Calculated properties

Crystal & Space group & Theory & Magnetization M [μB per atom] \\
\hline
Mn2SeSO8 & Amm2 & LDA+U & 0.83 \\